According to GGA-PBEsol, LuPt2Si [P63/mmc] has a calculated E_gap of 0.00 eV.